Formula; Space group; observed; Theory; Remark; Crystallographic density Dx [g cm⁻³]
lanthanum silver iron oxide (La3AgFe4O12); Pm; -; r2SCAN+U; -; 6.67
Sn(SeO3)2; P21/c; density 4.68 g/cm³ (β, monoclinic, single crystal, calculated from X-ray cell); DFT-r2SCAN; -; 4.57
Pt5SiAs; P4/mmm; -; DFT-r2SCAN; -; 16.4
AuSbS; P2_13; -; DFT-r2SCAN; elastically unstable; 8.44